The Cr_Te defect in SrGeTeO6 (P312) was studied in HSE06 (remark: further charges may be stable), where its (2+/+) defect level above the top of the valence band equals 0.72 eV, its (2+/+) defect level below the bottom of the conduction band equals 4.41 eV, its (+/0) defect level above the top of the valence band equals 1.14 eV, its (+/0) defect level below the bottom of the conduction band equals 3.99 eV, its (0/-) defect level above the top of the valence band equals 1.94 eV and its (0/-) defect level below the bottom of the conduction band equals 3.19 eV.
The Pm_Ga defect in Ga2SiSe (I-42d) was studied in r²SCAN with HSE06 band edges (remark: 4f levels left out), where its (2+/0) defect level above the top of the valence band equals 0.35 eV and its (2+/0) defect level below the bottom of the conduction band equals 1.40 eV.
Within r²SCAN+rVV10 with HSE06 band edges, the F_Se defect in InBiSe3 (R3m) (Wyckoff position 3a (0, 0, 0.82)) is found to have a (+/0) defect level above the top of the valence band of 1.22 eV and a (+/0) defect level below the bottom of the conduction band of 0.00 eV.
The In_Hf defect in o-hafnium(IV) oxide (Pca2_1) was studied in HSE06, where its (0/-) defect level above the top of the valence band equals 0.61 eV and its (0/-) defect level below the bottom of the conduction band equals 5.48 eV.